First-principles data

According to r2SCAN, Ba2Sr2Ga2TiTeO12 (space group R-3m) has a mass density of 6.35 g/cm³ and a cohesive energy of 5.32 eV atom⁻¹.